DFT results

formula	method	remark	Ed (hopping, easiest direction) [eV]
single W adatom on Ta-substituted Ru(0001) (Ta in 1/4 of the top layer)	r2SCAN+rVV10	not checked against measurements; the added element's arrangement is assumed	1.722
single Cu adatom on a 1.5% biaxially compressed Cu(111) surface	DFT-PBEsol	not checked against measurements	0.053
single Mo adatom on a 1.5% biaxially compressed Mo(110) surface	DFT-PBEsol	not checked against measurements	0.592
single Co adatom on one layer of pseudomorphic Ru on Ta(110)	DFT-PBEsol	not checked against measurements; it's partly embedded in the top layer; functionals disagree on its spin; the clean slab's structure differs between functionals; the added element's arrangement is assumed	0.583